Relaxed structures from a DFT study of the ligand transfer F* + SiFCl3 → Cl* + SiF2Cl2, which hands Cl to a top Zr atom (originally bonded to 6 F) on β-ZrF4(100)

They can include metastable forms and reference structures, such as a clean host or a free molecule. Learned potentials proposed many of the starting structures, and made any amorphous part.

A slab (Cl3F129SiZr32), relaxed in r2SCAN+rVV10 with the first 54 atoms held:
165
Lattice="12.5928 0 0 3.1541 12.1914 0 0 0 30" pbc="T T F"
F 8.293 0.229 6.013
F 3.203 1.425 6
F 3.574 6.325 6.014
F 11.076 7.521 6
F 10.513 4.226 6.604
F 6.764 6.041 6.618
F 5.794 10.322 6.604
F 14.638 12.137 6.618
F 1.495 4.386 6.896
F 9.369 10.482 6.896
F 5.878 0.895 7.079
F 13.751 6.991 7.079
F 4.005 3.724 7.285
F 11.879 9.819 7.285
Zr 4.113 1.719 7.613
Zr 2.83 5.574 7.57
Zr 11.987 7.815 7.613
Zr 10.704 11.67 7.57
F 10.845 2.102 8.087
F 6.126 8.197 8.088
F 8.74 5.354 8.188
F 4.021 11.45 8.188
F 11.486 5.972 8.32
F 6.767 12.068 8.32
F 4.787 5.819 8.4
F 12.66 11.915 8.4
Zr 11.532 0.152 8.48
Zr 10.416 4.125 8.471
Zr 6.812 6.248 8.48
Zr 5.697 10.221 8.471
F 7.436 0.999 9.049
F 2.662 2.151 9
F 2.717 7.094 9.049
F 10.536 8.247 9.001
F 0.376 1.393 9.327
F 5.309 2.244 9.284
F 8.855 3.015 9.265
F 12.305 3.808 9.312
F 6.688 4.335 9.289
F 8.249 7.488 9.327
F 13.182 8.34 9.285
F 4.135 9.111 9.265
F 7.586 9.904 9.312
F 14.561 10.431 9.289
F 2.225 4.56 9.396
F 10.1 10.656 9.396
F 10.72 0.757 10.428
Zr 7.088 2.545 10.386
Zr 1.327 2.974 10.4
F 10.132 5.055 10.414
F 6.001 6.853 10.428
Zr 2.369 8.641 10.386
Zr 9.201 9.069 10.4
F 5.413 11.15 10.414
F 1.834 1.196 11.45
F 14.08 7.045 11.431
F 9.702 7.286 11.448
F 6.207 0.961 11.454
F 8.641 1.643 11.49
F 3.098 3.348 11.492
F 8.029 4.052 11.462
F 13.399 4.64 11.543
F 3.92 7.738 11.486
F 10.965 9.431 11.493
F 3.311 10.152 11.459
F 8.664 10.743 11.534
F 12.282 2.461 11.568
F 5.624 3.475 11.558
F 7.56 8.557 11.561
F 13.501 9.571 11.561
Zr 9.381 5.387 12.345
Zr 4.661 11.489 12.345
F 12.21 0.099 12.363
Zr 10.608 1.463 12.368
F 10.29 3.484 12.395
F 7.494 6.192 12.363
Zr 5.886 7.563 12.365
F 5.572 9.588 12.388
F 12.962 11.781 12.746
F 5.097 5.684 12.758
F 11.39 5.683 12.768
F 6.664 11.786 12.78
F 2.695 5.19 13.144
Zr 13.403 5.996 13.15
F 12.472 7.885 13.141
F 10.559 11.265 13.11
F 4.612 1.789 13.182
Zr 4.303 3.817 13.174
Zr 12.171 9.914 13.175
Zr 8.677 12.075 13.162
F 2.18 7.385 13.947
F 1.492 0.659 13.971
F 6.912 1.227 13.995
F 9.293 1.773 13.98
F 2.643 2.856 14.014
F 13.068 4.061 14.037
F 8.618 4.325 14.028
F 9.384 6.746 13.959
F 4.574 7.89 13.968
F 8.367 10.131 14.025
F 3.891 10.433 14.017
F 11.803 1.854 14.096
F 6.236 3.636 14.069
F 7.085 7.96 14.07
F 10.542 8.932 14.058
F 14.076 9.762 14.087
F 4.87 0.162 15.106
Zr 0.976 2.335 15.135
Zr 7.817 2.704 15.123
F 4.184 4.591 15.113
F 12.757 6.306 15.092
Zr 8.846 8.395 15.131
Zr 3.097 8.828 15.123
F 12.007 10.723 15.104
F 9.611 3.161 16.091
F 4.868 9.252 16.108
F 2.654 1.507 16.183
F 6.05 2.195 16.207
F 1.9 3.92 16.242
F 8.068 6.752 16.189
F 3.502 7.024 16.17
F 10.47 7.547 16.228
F 13.941 8.316 16.231
F 0.314 0.698 16.304
F 8.253 0.945 16.261
F 9.734 9.987 16.26
F 12.189 3.056 16.475
F 7.413 4.196 16.543
F 7.433 9.135 16.456
F 15.264 10.36 16.493
Zr 4.484 1.108 17.049
Zr 12.371 7.211 17.039
Zr 3.362 5.143 17.051
F 11.469 5.35 17.082
Zr 11.2 11.21 17.062
F 6.694 11.46 17.142
F 5.423 5.711 17.173
F 13.264 11.597 17.232
F 4.113 3.213 17.38
F 14.095 6.062 17.436
F 11.938 9.262 17.352
F 9.348 12.151 17.443
Zr 10.647 3.584 17.905
Zr 7.328 5.736 17.908
Zr 5.992 9.574 17.938
Zr 15.182 11.873 17.906
F 11.143 1.512 18.15
F 9.291 5.329 18.203
F 4.452 11.024 18.2
F 7.044 7.645 18.449
F 4.589 8.446 18.59
F 9.043 2.886 18.694
F 4.225 1.112 18.916
F 3.513 5.287 18.918
F 12.15 7.166 18.904
F 11.287 11.277 18.935
F 0.818 1.131 19.188
F 11.793 3.869 19.389
F 6.826 4.932 19.528
F 6.9 10.115 19.503
F 14.73 11.194 19.603
Cl 2.193 3.171 20.706
Si 1.157 1.468 20.753
Cl 5.374 12.11 21.426
Cl 11.988 1.628 21.687

A slab (Cl3F129SiZr32), relaxed in r2SCAN+rVV10 with the first 54 atoms held:
165
Lattice="12.5928 0 0 3.1541 12.1914 0 0 0 30" pbc="T T F"
F 8.293 0.229 6.013
F 3.203 1.425 6
F 3.574 6.325 6.014
F 11.076 7.521 6
F 10.513 4.226 6.604
F 6.764 6.041 6.618
F 5.794 10.322 6.604
F 14.638 12.137 6.618
F 1.495 4.386 6.896
F 9.369 10.482 6.896
F 5.878 0.895 7.079
F 13.751 6.991 7.079
F 4.005 3.724 7.285
F 11.879 9.819 7.285
Zr 4.113 1.719 7.613
Zr 2.83 5.574 7.57
Zr 11.987 7.815 7.613
Zr 10.704 11.67 7.57
F 10.845 2.102 8.087
F 6.126 8.197 8.088
F 8.74 5.354 8.188
F 4.021 11.45 8.188
F 11.486 5.972 8.32
F 6.767 12.068 8.32
F 4.787 5.819 8.4
F 12.66 11.915 8.4
Zr 11.532 0.152 8.48
Zr 10.416 4.125 8.471
Zr 6.812 6.248 8.48
Zr 5.697 10.221 8.471
F 7.436 0.999 9.049
F 2.662 2.151 9
F 2.717 7.094 9.049
F 10.536 8.247 9.001
F 0.376 1.393 9.327
F 5.309 2.244 9.284
F 8.855 3.015 9.265
F 12.305 3.808 9.312
F 6.688 4.335 9.289
F 8.249 7.488 9.327
F 13.182 8.34 9.285
F 4.135 9.111 9.265
F 7.586 9.904 9.312
F 14.561 10.431 9.289
F 2.225 4.56 9.396
F 10.1 10.656 9.396
F 10.72 0.757 10.428
Zr 7.088 2.545 10.386
Zr 1.327 2.974 10.4
F 10.132 5.055 10.414
F 6.001 6.853 10.428
Zr 2.369 8.641 10.386
Zr 9.201 9.069 10.4
F 5.413 11.15 10.414
F 6.193 0.957 11.436
F 1.833 1.194 11.449
F 14.086 7.047 11.437
F 9.705 7.29 11.447
F 8.637 1.642 11.493
F 3.102 3.346 11.48
F 8.03 4.055 11.459
F 13.393 4.637 11.546
F 3.923 7.742 11.491
F 10.961 9.44 11.506
F 3.313 10.149 11.46
F 8.674 10.74 11.537
F 12.28 2.459 11.566
F 5.625 3.472 11.56
F 7.56 8.558 11.564
F 13.5 9.576 11.558
Zr 9.381 5.391 12.342
Zr 4.662 11.484 12.344
F 12.21 0.094 12.361
Zr 10.606 1.465 12.368
F 10.29 3.487 12.389
F 7.495 6.195 12.36
Zr 5.889 7.56 12.367
F 5.574 9.584 12.396
F 5.091 5.687 12.75
F 12.961 11.784 12.75
F 11.387 5.685 12.763
F 6.671 11.782 12.778
F 2.691 5.19 13.123
F 12.48 7.885 13.133
F 10.561 11.268 13.146
F 4.6 1.793 13.19
Zr 4.297 3.819 13.169
Zr 13.398 5.992 13.155
Zr 12.179 9.915 13.18
Zr 8.685 12.085 13.157
F 6.924 1.286 13.917
F 1.501 0.647 13.96
F 9.311 1.792 13.991
F 2.618 2.861 13.984
F 8.613 4.343 14.017
F 9.389 6.76 13.962
F 2.181 7.357 13.971
F 4.578 7.88 13.982
F 8.37 10.115 14.013
F 3.894 10.421 14.024
F 11.814 1.855 14.08
F 6.221 3.677 14.065
F 13.065 4.068 14.056
F 7.084 7.942 14.085
F 10.568 8.936 14.084
F 14.089 9.743 14.082
F 4.93 0.157 15.103
Zr 0.983 2.312 15.121
Zr 7.804 2.728 15.113
F 4.145 4.587 15.112
F 12.716 6.309 15.089
Zr 8.852 8.407 15.131
Zr 3.102 8.81 15.128
F 12.048 10.738 15.114
F 2.691 1.49 16.122
F 9.566 3.208 16.113
F 4.861 9.259 16.135
F 8.187 0.948 16.204
F 6.026 2.196 16.156
F 8.114 6.745 16.231
F 3.5 7.021 16.205
F 13.937 8.297 16.223
F 9.747 10.018 16.249
F 0.298 0.68 16.258
F 1.876 3.869 16.271
F 10.468 7.581 16.26
F 12.144 3.036 16.451
F 7.336 4.211 16.526
F 7.447 9.12 16.459
F 15.245 10.334 16.507
Zr 12.361 7.216 17.045
Zr 11.213 11.241 17.047
F 6.71 11.432 17.026
Zr 4.493 1.107 17.062
Zr 3.334 5.119 17.06
F 11.43 5.364 17.136
F 5.385 5.698 17.206
F 13.28 11.829 17.189
F 11.98 9.314 17.338
F 4.117 3.205 17.383
F 14.064 6.035 17.413
F 9.329 12.136 17.486
Zr 10.713 3.508 17.933
Zr 7.298 5.738 17.896
Zr 6.012 9.641 17.938
Zr 15.19 11.836 17.906
F 9.191 5.077 18.242
F 4.514 11.231 18.235
F 11.713 1.56 18.445
F 6.951 7.657 18.416
F 9.256 2.446 18.565
F 4.538 8.662 18.662
F 3.868 1.041 18.842
F 3.441 5.241 18.928
F 12.174 7.225 18.911
F 11.367 11.339 18.914
F 6.315 2.203 19.042
F 11.572 4.047 19.52
F 7 10.177 19.451
F 14.671 11.026 19.516
F 6.78 5.04 19.565
Si 6.205 2.05 20.634
Cl 5.932 0.104 21.047
Cl 4.651 3.163 21.243
Cl 7.928 2.693 21.447

A slab (Cl3F129SiZr32), relaxed in r2SCAN+rVV10 with the first 54 atoms held:
165
Lattice="12.5928 0 0 3.1541 12.1914 0 0 0 30" pbc="T T F"
F 8.293 0.229 6.013
F 3.203 1.425 6
F 3.574 6.325 6.014
F 11.076 7.521 6
F 10.513 4.226 6.604
F 6.764 6.041 6.618
F 5.794 10.322 6.604
F 14.638 12.137 6.617
F 1.495 4.386 6.896
F 9.369 10.482 6.896
F 5.878 0.895 7.079
F 13.751 6.991 7.079
F 4.005 3.724 7.285
F 11.879 9.819 7.285
Zr 4.113 1.719 7.613
Zr 2.83 5.574 7.57
Zr 11.987 7.815 7.613
Zr 10.704 11.67 7.57
F 10.845 2.102 8.087
F 6.126 8.197 8.088
F 8.74 5.354 8.188
F 4.021 11.45 8.188
F 11.486 5.972 8.32
F 6.767 12.068 8.32
F 4.787 5.819 8.4
F 12.66 11.915 8.4
Zr 11.532 0.152 8.48
Zr 10.416 4.125 8.471
Zr 6.812 6.248 8.48
Zr 5.697 10.221 8.471
F 7.436 0.999 9.049
F 2.662 2.151 9
F 2.717 7.094 9.049
F 10.536 8.247 9.001
F 0.376 1.393 9.327
F 5.309 2.244 9.284
F 8.855 3.015 9.265
F 12.305 3.808 9.312
F 6.688 4.335 9.289
F 8.249 7.488 9.327
F 13.182 8.34 9.285
F 4.135 9.111 9.265
F 7.586 9.904 9.312
F 14.561 10.431 9.289
F 2.225 4.56 9.396
F 10.1 10.656 9.396
F 10.72 0.757 10.428
Zr 7.088 2.545 10.386
Zr 1.327 2.974 10.4
F 10.132 5.055 10.414
F 6.001 6.853 10.428
Zr 2.369 8.641 10.386
Zr 9.201 9.069 10.4
F 5.413 11.15 10.414
F 6.208 0.952 11.437
F 1.83 1.192 11.446
F 14.079 7.051 11.439
F 9.704 7.288 11.448
F 8.64 1.645 11.492
F 3.087 3.339 11.504
F 8.03 4.056 11.46
F 13.389 4.645 11.536
F 3.92 7.74 11.492
F 10.966 9.436 11.496
F 3.31 10.151 11.46
F 8.671 10.739 11.539
F 12.281 2.461 11.564
F 5.624 3.476 11.558
F 7.561 8.556 11.565
F 13.497 9.571 11.558
Zr 9.381 5.391 12.344
Zr 4.662 11.486 12.343
F 12.213 0.098 12.364
Zr 10.607 1.465 12.367
F 10.291 3.488 12.39
F 7.492 6.193 12.365
Zr 5.887 7.561 12.366
F 5.57 9.583 12.39
F 5.088 5.687 12.748
F 12.963 11.782 12.749
F 11.388 5.684 12.776
F 6.668 11.779 12.771
F 2.688 5.173 13.131
F 10.562 11.273 13.129
F 4.605 1.788 13.151
Zr 4.303 3.819 13.18
Zr 13.403 5.987 13.154
F 12.48 7.884 13.165
Zr 12.175 9.914 13.175
Zr 8.682 12.085 13.153
F 1.51 0.663 13.962
F 6.909 1.264 13.957
F 9.302 1.791 13.983
F 13.086 4.032 14.025
F 8.615 4.335 14.021
F 9.378 6.754 13.963
F 2.196 7.359 13.955
F 4.585 7.886 13.986
F 10.534 8.941 14.047
F 8.36 10.141 14.034
F 3.897 10.434 14.022
F 11.804 1.854 14.082
F 2.681 2.844 14.076
F 6.217 3.654 14.075
F 7.086 7.955 14.082
F 14.096 9.753 14.072
F 4.863 0.186 15.091
Zr 0.973 2.309 15.137
Zr 7.819 2.722 15.121
F 4.167 4.642 15.109
F 12.756 6.267 15.094
Zr 8.846 8.409 15.132
Zr 3.1 8.818 15.122
F 12.036 10.715 15.105
F 9.575 3.191 16.13
F 4.863 9.295 16.122
F 0.231 0.658 16.232
F 8.22 0.946 16.205
F 2.596 1.476 16.244
F 6.055 2.197 16.198
F 8.113 6.764 16.237
F 3.5 7.048 16.217
F 10.488 7.571 16.215
F 13.918 8.292 16.187
F 1.864 3.913 16.257
F 9.748 9.992 16.256
F 12.154 3.029 16.469
F 7.352 4.234 16.506
F 7.436 9.136 16.473
F 15.231 10.309 16.527
Zr 4.489 1.119 17.039
Zr 12.36 7.21 17.037
Zr 11.212 11.231 17.049
Zr 3.33 5.137 17.054
F 11.444 5.352 17.101
F 6.709 11.46 17.128
F 5.384 5.711 17.229
F 13.267 11.812 17.18
F 4.106 3.206 17.317
F 11.983 9.302 17.34
F 9.356 12.148 17.425
F 14.075 6.07 17.451
Zr 7.305 5.732 17.907
Zr 15.17 11.828 17.908
Zr 10.717 3.53 17.951
Zr 5.996 9.622 17.951
F 9.226 5.136 18.222
F 4.486 11.211 18.254
F 11.669 1.552 18.442
F 6.951 7.644 18.443
F 9.233 2.542 18.637
F 4.51 8.609 18.607
F 4.298 1.133 18.902
F 3.436 5.161 18.924
F 12.092 7.204 18.895
F 11.341 11.315 18.915
F 11.646 4.069 19.496
F 6.828 4.873 19.505
F 6.931 10.142 19.498
F 14.602 11.026 19.505
Cl 2.025 7.798 20.612
Cl 5.118 6.794 21.326
Cl 4.311 9.996 21.644
Si 3.644 8.096 21.772
F 3.219 7.844 23.264

A slab (ClF127Zr32), relaxed in r2SCAN+rVV10 with the first 54 atoms held:
160
Lattice="12.5928 0 0 3.1541 12.1914 0 0 0 30" pbc="T T F"
F 8.293 0.229 6.014
F 3.203 1.425 6
F 3.574 6.325 6.014
F 11.076 7.521 6
F 10.513 4.226 6.604
F 6.764 6.041 6.618
F 5.794 10.322 6.604
F 14.638 12.137 6.618
F 1.495 4.386 6.896
F 9.369 10.482 6.896
F 5.878 0.895 7.079
F 13.751 6.991 7.079
F 4.005 3.724 7.285
F 11.879 9.819 7.285
Zr 4.113 1.719 7.613
Zr 2.83 5.574 7.57
Zr 11.987 7.815 7.613
Zr 10.704 11.67 7.57
F 10.845 2.102 8.087
F 6.126 8.197 8.088
F 8.74 5.354 8.188
F 4.021 11.45 8.188
F 11.486 5.972 8.32
F 6.767 12.068 8.32
F 4.787 5.819 8.4
F 12.66 11.915 8.4
Zr 11.532 0.152 8.48
Zr 10.416 4.125 8.471
Zr 6.812 6.248 8.48
Zr 5.697 10.221 8.471
F 7.436 0.999 9.049
F 2.662 2.151 9
F 2.717 7.094 9.049
F 10.536 8.247 9.001
F 0.376 1.393 9.327
F 5.309 2.244 9.284
F 8.855 3.015 9.265
F 12.305 3.808 9.312
F 6.688 4.335 9.289
F 8.249 7.488 9.327
F 13.182 8.34 9.285
F 4.135 9.111 9.265
F 7.586 9.904 9.312
F 14.561 10.431 9.289
F 2.225 4.56 9.396
F 10.1 10.656 9.396
F 10.72 0.757 10.428
Zr 7.088 2.545 10.386
Zr 1.327 2.974 10.4
F 10.132 5.055 10.414
F 6.001 6.853 10.428
Zr 2.369 8.641 10.386
Zr 9.201 9.069 10.4
F 5.413 11.15 10.414
F 1.829 1.19 11.443
F 8.027 4.064 11.449
F 14.08 7.056 11.447
F 6.213 0.959 11.457
F 8.639 1.649 11.481
F 3.094 3.344 11.489
F 13.394 4.641 11.547
F 9.704 7.293 11.462
F 3.923 7.731 11.496
F 10.981 9.438 11.467
F 13.502 9.579 11.544
F 3.311 10.139 11.484
F 8.674 10.74 11.538
F 12.277 2.459 11.554
F 5.623 3.474 11.56
F 7.562 8.555 11.567
Zr 9.381 5.389 12.34
F 12.21 0.089 12.372
Zr 10.608 1.468 12.359
F 10.29 3.493 12.385
F 7.492 6.199 12.371
Zr 5.884 7.557 12.373
F 5.572 9.578 12.381
Zr 4.662 11.485 12.352
F 12.966 11.784 12.731
F 5.096 5.682 12.781
F 11.385 5.702 12.777
F 6.67 11.774 12.762
F 2.695 5.189 13.134
F 10.566 11.275 13.108
F 4.597 1.782 13.159
Zr 4.285 3.807 13.177
Zr 13.403 5.986 13.169
F 12.498 7.895 13.176
Zr 12.187 9.919 13.151
Zr 8.676 12.083 13.159
F 1.503 0.658 13.946
F 6.881 1.217 14.033
F 9.268 1.775 13.952
F 2.629 2.847 14.025
F 13.066 4.061 14.047
F 8.596 4.326 13.996
F 9.361 6.721 13.996
F 2.192 7.368 13.976
F 4.592 7.894 14.004
F 10.509 8.92 13.95
F 8.365 10.164 14.03
F 11.782 1.891 14.053
F 6.218 3.625 14.071
F 7.102 7.976 14.089
F 14.136 9.764 14.058
F 3.98 10.412 14.087
F 4.789 0.191 15.105
Zr 7.827 2.716 15.116
F 4.147 4.558 15.121
F 12.767 6.291 15.112
Zr 8.891 8.428 15.095
Zr 3.092 8.824 15.145
F 12.043 10.666 15.069
Zr 0.938 2.298 15.155
F 9.612 3.209 16.042
F 12.737 0.637 16.121
F 8.255 0.976 16.234
F 2.614 1.492 16.196
F 6.055 2.254 16.236
F 3.464 6.982 16.196
F 10.51 7.556 16.171
F 13.938 8.323 16.24
F 9.824 9.979 16.195
F 1.857 3.896 16.255
F 8.077 6.911 16.324
F 4.881 9.029 16.302
F 7.503 9.294 16.426
F 12.167 3.039 16.498
F 7.42 4.269 16.485
F 2.772 10.344 16.523
Zr 4.498 1.159 17.029
Zr 3.304 5.109 17.05
F 11.441 5.346 17.123
F 5.38 5.578 17.14
Zr 12.359 7.206 17.06
Zr 11.277 11.234 17.051
F 6.536 11.521 17.184
F 13.287 11.671 17.154
F 9.333 12.122 17.308
F 4.068 3.188 17.417
F 11.957 9.272 17.375
F 14.06 6.049 17.463
Zr 10.614 3.544 17.929
Zr 7.271 5.747 17.871
Zr 6.12 9.688 17.886
Zr 15.283 11.897 17.988
F 11.158 1.536 18.233
F 9.209 5.336 18.197
F 6.505 7.656 18.301
F 8.921 2.859 18.538
F 4.359 10.365 18.489
F 1.031 0.73 18.582
F 4.403 1.052 18.895
F 3.497 5.321 18.908
F 12.122 7.184 18.919
F 11.238 11.328 18.918
F 7.136 9.968 19.442
F 11.522 3.976 19.52
F 6.812 5.167 19.589
Cl 14.393 10.979 19.952

A slab (Cl3F129SiZr32), relaxed in r2SCAN+rVV10 with the first 54 atoms held:
165
Lattice="12.5928 0 0 3.1541 12.1914 0 0 0 30" pbc="T T F"
F 8.293 0.229 6.013
F 3.203 1.425 6
F 3.574 6.325 6.014
F 11.076 7.521 6
F 10.513 4.226 6.604
F 6.764 6.041 6.618
F 5.794 10.322 6.604
F 14.638 12.137 6.618
F 1.495 4.386 6.896
F 9.369 10.482 6.896
F 5.878 0.895 7.079
F 13.751 6.991 7.079
F 4.005 3.724 7.285
F 11.879 9.819 7.285
Zr 4.113 1.719 7.613
Zr 2.83 5.574 7.57
Zr 11.987 7.815 7.613
Zr 10.704 11.67 7.57
F 10.845 2.102 8.087
F 6.126 8.197 8.088
F 8.74 5.354 8.188
F 4.021 11.45 8.188
F 11.486 5.972 8.32
F 6.767 12.068 8.32
F 4.787 5.819 8.4
F 12.66 11.915 8.4
Zr 11.532 0.152 8.48
Zr 10.416 4.125 8.471
Zr 6.812 6.248 8.48
Zr 5.697 10.221 8.471
F 7.436 0.999 9.049
F 2.662 2.151 9
F 2.717 7.094 9.049
F 10.536 8.247 9.001
F 0.376 1.393 9.327
F 5.309 2.244 9.284
F 8.855 3.015 9.265
F 12.305 3.808 9.312
F 6.688 4.335 9.289
F 8.249 7.488 9.327
F 13.182 8.34 9.285
F 4.135 9.111 9.265
F 7.586 9.904 9.312
F 14.561 10.431 9.289
F 2.225 4.56 9.396
F 10.1 10.656 9.396
F 10.72 0.757 10.428
Zr 7.088 2.545 10.386
Zr 1.327 2.974 10.4
F 10.132 5.055 10.414
F 6.001 6.853 10.428
Zr 2.369 8.641 10.386
Zr 9.201 9.069 10.4
F 5.413 11.15 10.414
F 6.196 0.957 11.442
F 1.832 1.195 11.435
F 14.089 7.054 11.449
F 9.708 7.282 11.45
F 8.634 1.644 11.504
F 12.273 2.461 11.545
F 3.102 3.345 11.483
F 5.617 3.471 11.549
F 8.024 4.053 11.475
F 3.925 7.74 11.483
F 10.96 9.435 11.498
F 13.495 9.586 11.547
F 3.308 10.15 11.463
F 8.666 10.741 11.532
F 13.404 4.637 11.562
F 7.57 8.55 11.57
Zr 9.387 5.392 12.347
Zr 4.659 11.486 12.338
F 12.204 0.095 12.368
Zr 10.608 1.468 12.364
F 10.285 3.489 12.377
F 7.5 6.191 12.38
Zr 5.889 7.563 12.373
F 5.579 9.584 12.375
F 5.103 5.683 12.751
F 11.393 5.682 12.781
F 6.669 11.779 12.768
F 12.951 11.797 12.765
F 2.707 5.207 13.125
F 12.482 7.886 13.136
F 10.553 11.254 13.136
F 4.607 1.79 13.195
Zr 4.294 3.821 13.16
Zr 13.409 6.002 13.175
Zr 12.184 9.912 13.172
Zr 8.675 12.07 13.153
F 1.511 0.678 13.921
F 6.924 1.252 13.929
F 9.325 1.819 14.02
F 11.821 1.924 14.031
F 2.632 2.873 13.998
F 6.236 3.653 14.032
F 9.392 6.746 13.973
F 2.164 7.364 14.014
F 4.567 7.889 13.962
F 8.371 10.111 14.02
F 3.932 10.439 14.024
F 13.087 4.098 14.075
F 8.657 4.321 14.066
F 7.09 7.954 14.095
F 10.556 8.912 14.059
F 14.11 9.753 14.062
F 4.895 0.133 15.097
Zr 0.986 2.31 15.122
Zr 7.775 2.706 15.09
F 4.176 4.592 15.11
F 12.707 6.333 15.127
Zr 8.868 8.407 15.14
F 12.037 10.678 15.097
Zr 3.122 8.85 15.154
F 12.742 0.679 16.086
F 2.65 1.449 16.116
F 4.923 9.206 16.115
F 8.227 0.933 16.192
F 6.034 2.17 16.17
F 8.113 6.734 16.206
F 3.485 7.022 16.189
F 9.789 9.977 16.249
F 9.441 3.132 16.325
F 1.87 3.883 16.263
F 10.499 7.529 16.273
F 13.939 8.37 16.262
F 12.117 3.088 16.42
F 7.278 4.244 16.441
F 7.479 9.121 16.506
F 2.759 10.372 16.492
Zr 3.334 5.118 17.049
Zr 4.475 1.077 17.052
Zr 12.403 7.268 17.066
Zr 11.269 11.236 17.051
F 13.312 11.616 17.119
F 11.556 5.333 17.247
F 5.378 5.753 17.217
F 6.674 11.45 17.173
F 4.102 3.181 17.331
F 14.095 6.07 17.426
F 11.94 9.293 17.439
F 9.369 12.13 17.402
Zr 10.741 3.574 17.881
Zr 7.288 5.728 17.857
Zr 15.27 11.97 17.928
Zr 6.003 9.541 17.977
F 10.862 1.548 18.063
F 9.223 5.073 18.139
F 4.433 10.881 18.272
F 7.14 7.601 18.5
F 4.683 8.296 18.588
F 4.392 1.118 18.923
Cl 0.977 1.518 18.873
F 3.456 5.174 18.917
F 12.213 7.201 18.935
F 11.387 11.512 18.914
F 8.855 2.712 19.094
F 6.851 4.753 19.416
F 6.934 10.082 19.526
F 14.573 11.177 19.485
F 11.268 3.853 19.662
Si 8.565 2.421 20.674
Cl 6.703 1.75 20.798
Cl 9.947 1.141 21.308
F 8.739 3.814 21.359
